DFT results

We ran r2SCAN+rVV10 on a C atom (in C6H18N3Sn; bonded to 3 H and N; one of 6 alike) of the adsorbed product of the step Si-H* + Sn(NMe2)4 → Si-Sn(NMe2)3* + HNMe2 on (2×1)-reconstructed Si$_{0.5}$Ge$_{0.5}$(100) with each dimer atom capped by a single H (θ = 0.82 nm⁻²) (remark: one random arrangement of the alloy; the product may have lower forms) and found that its shortest bond length C-H is 1.09 Å, its longest bond length C-H is 1.10 Å, its bond length C-N is 1.45 Å and its height above the adsorbate-free surface's top heavy atom is 4.4 Å.